Calculated properties

C20H24CdCl2N8 (P-1)
functional: r2SCAN+rVV10
effective mass of electrons at an angle of 13° to [1−10]: 2.6 m₀
electron effective mass in a direction tilted 12 degrees from the c axis: 9.7 m₀
effective mass of electrons at an angle of 19° to [110]: 20 m₀

Rb3AgS2 (Ibam)
functional: r2SCAN+rVV10
c-axis hole mass mh,c: 1.9 m₀
hole mass along the a-axis: 13 m₀

GaPd3Pt12 (P4/mmm)
functional: r²SCAN
V/N: 15.1 Å3/atom

NiPd2Sb4 (C2/m)
functional: r²SCAN
CIELAB lightness L*: 85
CIE a*: 0.00
b* value: 2
C*: 2

Ca3Pd7Sb4 (C2/m)
functional: r²SCAN
mean Bader effective charge QB of Ca: 1.43 e
mean Bader effective charge QB of Pd: -0.57 e
mean Bader effective charge QB of Sb: -0.07 e

Ba2GaS5Y (Cmc21)
functional: r2SCAN+rVV10
C44: 18.4 GPa
C55: 39.8 GPa
C66: 31.0 GPa

Ta2Te6Zr (C2/m)
functional: r2SCAN+rVV10
ΔEf: -0.59 eV atom⁻¹

Br8RbV2 (P-1)
functional: HSE06
size of the largest magnetic moment inside any vanadium atomic sphere: 1.72 μ_B

palladium disulfide (P21/c)
functional: r2SCAN+rVV10 shifted to the HSE06 gap
static index of refraction (electronic only): 3.19
high-frequency dielectric constant ε∞: 10.2
refractive index at 589 nm: 3.98
birefringence Δn at long wavelengths: 1.019
birefringence Δn at 589 nm: 1.828
optical absorption edge at 1 μm⁻¹ (direct transitions only): 2.01 eV

InSn3 (P-6m2)
functional: r²SCAN
ħω_p (intraband, unscreened): 9.34 eV
unscreened plasma energy (minimum over polarisation directions): 8.80 eV
first (lowest) plasmon energy: 12.77 eV
quasi-static Q_LSPR (−ε1/ε2) at 633 nm: 2.5
αs (opaque sample): 11 %
T_vis of a 10 nm film: 12 %

C14 CeOs2
functional: r²SCAN
ΔEf: -0.24 eV atom⁻¹

zinc monoarsenide (Cm)
functional: r²SCAN
mean Bader effective charge QB of Zn: 0.55 e
mean Bader effective charge QB of As: -0.55 e